DFT results

[PBE] NbSiC2 (P-4m2), Pm order with 67% unlike pairs (remark: doubtful): density of electronic states g(E) within roughly 0.4 eV on either side of the Fermi level = 0.587 states/eV per atom
[r²SCAN] ZrNb3O8 (Cmmm, No. 65): density of electronic states g(E) within roughly 0.4 eV on either side of the Fermi level = 0.464 states/eV per atom
[r²SCAN] Mo2SiGe3 (Pm, No. 6), pressure: 5 GPa: density of electronic states g(E) within roughly 0.4 eV on either side of the Fermi level = 0.109 states/eV per atom
[PBEsol] CuZn5O6 (P3m1, No. 156) (remark: doubtful): density of electronic states g(E) within roughly 0.4 eV on either side of the Fermi level = 0.242 states/eV per atom, spin polarization near the Fermi level = -24.28 %